Crystal & Space group & Case & Theory & Remark & Result \\
\hline
Sc$_{5}$S$_{6}$ & C2/m, #12 & - & r²SCAN & - & density of states N(E) averaged over approximately E$_{F}$ ± 0.4 eV 0.392 states/eV per atom \\
NiCuAl2 & Fm-3m & - & PET-OMat-S (machine-learned potential) & - & Hill shear modulus 56.39 GPa; E$_{Hill}$ 149.2 GPa; C$_{11}$ 170.7 GPa; C$_{12}$ 125.3 GPa; C$_{44}$ 102.0 GPa; Poisson's ratio (Voigt–Reuss–Hill average) 0.323 \\
ZrNiSi & Imm2 & Hf substituting for Zr (site 1 of 2), 1 in 8 & r2SCAN+rVV10 & doubtful: it includes the strain energy of another functional's geometry & energy of substitution 0.1 eV \\
ordered Ba$_{0.75}$Sr$_{0.25}$O & Cmmm, #65 & S atom occupying an O lattice site (next to 4 Ba and 2 Sr), with 25% sulfur & HSE & - & length of lattice vector a 7.962 Å; b-axis length 11.90 Å; unit-cell edge length c 3.928 Å; mean distance between the dopant and its 6 nearest neighbours 2.995 Å; change in average atomic volume 15.32 % \\
MgNi$_{2}$In$_{4}$ & R$\bar{3}$m, #166 & - & GGA-PBEsol & - & density of states N(E) averaged over approximately E$_{F}$ ± 0.2 eV 0.467 states/eV per atom \\
cubic perovskite rubidium magnesium chloride & - & - & DD-RSH-CAM & - & calculated max. energy gap near E$_{F}$ 7.776 eV; calculated gap between the highest occupied and lowest unoccupied levels 7.776 eV \\
ordered YTa$_{0.5}$Nb$_{0.5}$N$_{2}$O & C2, #5 & - & GGA-PBEsol & - & mean atomic volume 12 Å³ per atom \\
Cs4HgP2 & R-3m & - & r²SCAN & - & harmonic mean of the directional hole effective masses 1.256 m₀ \\
LiInSi$_{2}$O$_{6}$ clinopyroxene (001) surface & - & 5.1 Å thick & HSE12 & - & CBM depth below vacuum 3.9 eV \\
MnCuZn6 & P4/mmm & neutral Cu vacancy, 32-atom cell & PBEsol+DMFT & - & largest screened d-shell local moment in the paramagnetic phase 2.872 Bohr magnetons; maximum instantaneous local moment of a d shell 3.104 Bohr magnetons \\
V$_{3}$Cr$_{2}$Al$_{2}$ & R$\bar{3}$m, #166 & neutral antisite Al on the vanadium sublattice (next to 6 Al, 4 Cr and 4 V), 28 atoms per supercell & rVV10 & - & density of states N(E) averaged over approximately E$_{F}$ ± 0.4 eV 0.903 states/eV per atom; spin polarisation of the electronic states near the Fermi level 2.09 %; total magnetic moment per cell 5.411 Bohr magnetons; highest spin moment of any atom 1.081 Bohr magnetons \\
La$_{2}$Pd$_{6}$In (10$\bar{1}$1) surface & P$\bar{3}$m1, #164 & 11.6 Å thick & HSE & - & E$_{vac}$ − E$_{F}$ 2.7 eV \\
Y5Ag2In & I4/mcm & neutral O interstitial, 32-atom cell & r²SCAN & - & largest host-atom relaxation distance 0.062 Å \\
ordered Rb$_{0.8}$K$_{0.2}$F (100) surface & I4/mmm, #139 & 7.9 Å thick & GGA-PBEsol & - & VBM depth below vacuum 5.4 eV \\
AlBN$_{2}$ & P$\bar{4}$m2, #115 & neutral missing N atom (next to 2 Al and 2 B), 32-atom host supercell, chemical potentials taken from the elemental phases & DFT-LDA & doubtful: it includes the strain energy of another functional's geometry & formation energy 5.4 eV \\
ScRuCo$_{2}$C & P4/mmm, #123 & - & r2SCAN+SOC & - & magnetic moment per atom 0.3 μ_B/atom \\